First-principles data

compound	system	method	remark	ground-state q_Bader(Hf) [e]
hydroxylated monoclinic HfO2(-111), with 2.3 terminal OH and 2.3 bridging OH per nm²	surface Hf atom (bonded to 6 O, and to C of the adsorbate; 1.6 Å below the adsorbate-free surface's top heavy atom) beside the adsorbed product of the step Ni(CO)4 → Ni(CO)3* + CO, coverage 0.76 per nm²	r²SCAN on r²SCAN+rVV10 geometries	the product may have lower forms	2.62